Simulation summary

PtPd3SiGe3 in Pm, neutral Si vacancy, 32-atom cell, from the pure elements by r2SCAN (remark: doubtful: it includes the strain energy of another functional's geometry) => formation energy 1.2 eV
Hf2MgCaP4 in No. 123, neutral calcium on the magnesium site, 64 atoms per supercell, pure elements as reference by PBE => formation energy -1.1 eV
MgZnSi2O6 in R3, neutral Zn-on-Mg antisite, 40-atom cell, from the pure elements by PBEsol => formation energy 3.0 eV
wurtzite GaN in P63mc, neutral Ga interstitial, under +0.75% of biaxial strain in the (0001) plane, 36-atom cell, N-rich by r2SCAN => formation energy 10.4 eV